DFT results

With r²SCAN+rVV10, we obtain for Mo$_{4}$S$_{2}$TeSe$_{5}$ (#6) a mean distance from Te to its 3 nearest neighbours of 2.699 Å and a mean distance from Se to its 3 nearest neighbours of 2.531 Å.

Calculations on Zr$_{4}$FeGa (#124) with DFT (r2SCAN) yield a volume of 19.8 Å³/atom.